Within DFT-PBE, Au substituting for Co (4-fold site) in Ti4Co7Ge6 (space group Im-3m) (7.14% Au) is found to have an a-axis length of 7.716 Å, an average distance from the dopant site to its 4 nearest neighbors of 2.543 Å and a relative change in mean atomic volume of 2.292 %. Within DFT-PBE, Ga3Ge2 (space group R-3m) is found to have an a-axis length of 3.009 Å and a cell parameter along the c axis of 36.63 Å.